Compound; System; Theory; Remark; Stable charge with the Fermi level at the VBM of 4H-SiC [e]; Stable charge with the Fermi level at the CBM of 4H-SiC [e]
C_i near the SiO₂/4H-SiC(112̄0) interface; 4.7 Å into the amorphous SiO2 from interface 1, bonded to 2 O + 1 Si at charge +2, bonded to 1 O + 2 Si at charge -2; HISS; "one site in one model; shallow levels aren't counted; includes a wider rearrangement of the stack"; 2; -1